Computed values

1. diamond cubic elemental silicon, substitutional sodium: r2SCAN (remark: this charge state isn't settled; may be far off, from a poor partition) net atomic charge of Na from Bader analysis, defect charge state +1 0.79 e, net atomic charge of Na from Bader analysis, defect charge state -1 0.80 e
2. InAl7N8 (Cm), interstitial Na, an ordered alloy: r2SCAN net atomic charge of Na from Bader analysis, defect charge state +1 0.78 e
3. YAl3N4 (Cm), interstitial Na, an ordered alloy: r2SCAN net atomic charge of Na from Bader analysis, defect charge state +1 0.81 e
4. α-aluminium oxide (R-3c, No. 167), sodium at the aluminum position: r2SCAN net atomic charge of Na from Bader analysis, defect charge state -2 0.84 e
5. alpha-stannous oxide, sodium at the tin position: r2SCAN+rVV10 net atomic charge of Na from Bader analysis, defect charge state -1 0.86 e
6. alpha-trisilicon tetranitride, sodium in an interstitial position: r2SCAN (remark: this charge state isn't settled; may be far off, from a poor partition) net atomic charge of Na from Bader analysis, defect charge state -1 0.85 e
7. ordered Hf0.5Zr0.5O2 (Cmmm, No. 65), sodium at the hafnium position: r2SCAN net atomic charge of Na from Bader analysis, defect charge state -1 0.87 e, net atomic charge of Na from Bader analysis, defect charge state -3 0.87 e
8. monoclinic arsenic(III) selenide, sodium in an interstitial position: r2SCAN+rVV10 net atomic charge of Na from Bader analysis, defect charge state +1 0.84 e
9. B3 aluminium arsenide, sodium in an interstitial position: r2SCAN net atomic charge of Na from Bader analysis, defect charge state +1 0.78 e
10. wurtzite BeO (P63mc), interstitial Na: r2SCAN (remark: this charge state isn't settled) net atomic charge of Na from Bader analysis, defect charge state -1 0.83 e
11. dicopper oxide (Pn-3m, No. 224), sodium at the copper position: r2SCAN net atomic charge of Na from Bader analysis, defect charge state 0 0.85 e